Simulation summary

According to PET-OMat-S (machine-learned potential), the V-Cu compound V₃Cu₂ [No. 139] has a volume of 12.9 Å³/atom.
At the HISS level, the (11-20) surface of BaLa2Pt [R-3m] (4.2 Å film) shows a calculated band gap of 0.00 eV.
According to r²SCAN, a (100)-oriented slab of Ti-Zn-Al compound Ti₂ZnAl₃ (~8 Å thick, indexed on the ordered crystal's axes, outermost Al replaced by Sn) has a work function of 4.50 eV.
According to r²SCAN, the neutral C vacancy in titanium aluminum carbide (Ti₂AlC) [No. 166] (28-atom host supercell, chemical potentials taken from the elemental phases) has a defect formation energy of 3.39 eV.
At the MS-PBEl level, W on the Mo site in hafnium molybdenum silicide (HfMoSi) [No. 157] (on 1 of 9 sublattice sites) shows a density of states within about 0.4 eV of the Fermi level of 0.838 states/eV per atom.
At the HSE06 level, H2PbAlO2F3 [P-1] shows an energy of formation of -2.33 eV/atom.
At the BLYP level, a (101)-oriented surface of Y-Ag compound Y₅Ag [No. 123] (film thickness 13.6 Å) shows a density of states within about 0.2 eV of the Fermi level of 1.541 states/eV per atom.
According to PET-MAD-S 1.6 (machine-learned potential), neutral Cu at an interstitial site in magnesium zinc nitride (Mg₂ZnN₂) [No. 12] (40-atom host supercell, chemical potentials taken from the elemental phases) has a defect formation energy of 1.90 eV.
According to HSE06, S on the Se site (site 2 of 2) in La₄SbSe₃ [No. 47] (on 1 of 12 sublattice sites) has a density of states within about 0.4 eV of the Fermi level of 0.453 states/eV per atom.
According to PBEsol, neutral H at an interstitial site in magnesium bismuth oxide (MgBiO₃) [No. 148] (70-atom host supercell, chemical potentials taken from the elemental phases) has a defect formation energy of -1.04 eV.
At the WC level, a (0001)-oriented surface of Nb-W compound Nb₄W₃ [No. 166] (film thickness 13.0 Å) shows a work function of 3.77 eV.
At the PBEsol level, the neutral P vacancy (4-fold site) in potassium phosphide (K₂P₃) [No. 69] (30-atom supercell) shows a net spin moment of the cell of 1 μB and a largest spin moment on one atom of 0.129 μB.
According to PBEsol, Co substituting for Fe (site 2 of 4) in TaNb3Fe8 [R3m] (1 in 32) has a density of states within about 0.4 eV of the Fermi level of 1.327 states/eV per atom, a spin polarisation near the Fermi level of -4.98 %, a net spin moment of the cell of 26.54 μB and a largest spin moment on one atom of 1.088 μB.
At the TM level, a (101̄1)-oriented surface of Mg-Pt-Ag compound Mg₄Pt₂Ag [No. 166] (film thickness 11.5 Å) (remark: doubtful: it includes the strain energy of another functional's geometry) shows a surface energy of 1.45 J/m2.
According to LDA, an iridium monoboride(100) slab [No. 63] (film thickness 8.1 Å) (remark: doubtful: it includes the strain energy of another functional's geometry) has a surface energy of 2.99 J/m2.
At the vdW-DF2 level, an ultrathin sheet of magnesium manganese chloride (MgMn₂Cl₆) [No. 12] (2L) (remark: not the ground state) shows a net moment of 1.11 μB/atom.